First-principles data

Within r²SCAN, MgSe (magnesium selenide) (P4<sub>2</sub>/mnm) (+1.12% shear, axes [001] and [110]) is found to have a min. optical phonon freq. at Γ (imag. as negative) of 14.18 cm-1, a lattice thermal conductivity at room temperature, averaged over x, y and z of 10.03 W m⁻¹ K⁻¹, a basal-plane (⊥ c) lattice thermal conductivity at room temperature of 8.916 W m⁻¹ K⁻¹, a phonon thermal conductivity along the c-axis at room temperature of 12.25 W m⁻¹ K⁻¹ and an average κ<sub>L</sub> at room temperature (isotopically pure) of 10.52 W m⁻¹ K⁻¹.

Within GGA-PBEsol, MgAg<sub>2</sub>SnTe<sub>4</sub> (I-4) (uniaxial [100] strain of -1.2%) is found to have a min. optical phonon freq. at Γ (imag. as negative) of 27.77 cm-1.

LuIrSi3 (I4mm) was studied in HSE, where its min. optical phonon freq. at Γ (imag. as negative) equals 86.13 cm-1.

Within HSE, Sc2RhAu (P4/mmm) is found to have a min. optical phonon freq. at Γ (imag. as negative) of 79.95 cm-1.

Within HSE, Pt<sub>5</sub>Cd (P4/mmm) is found to have a min. optical phonon freq. at Γ (imag. as negative) of 36.83 cm-1.

Within r²SCAN, D022 vanadium trialuminide (+6.75% shear, axes [100] and [001]) is found to have a min. optical phonon freq. at Γ (imag. as negative) of 224.6 cm-1.

RbAgF<sub>2</sub> (R-3m) was studied in vdW-DF2, where its min. optical phonon freq. at Γ (imag. as negative) equals 69.99 cm-1.

BaSrTe<sub>2</sub> (R-3m) (uniaxial [11-20] strain of -1.5%) was studied in r²SCAN, where its min. optical phonon freq. at Γ (imag. as negative) equals 78.17 cm-1, its mean electronic dielectric constant ε<sub>∞</sub> equals 5.366 and its mean long-wavelength refractive index equals 2.316.